{"formula": "BaAg₂CuF₈", "sg": "I4̄, No. 82", "case": "at 15 GPa", "xc": "HSE06", "largest spin moment on one atom [μB]": 0.794}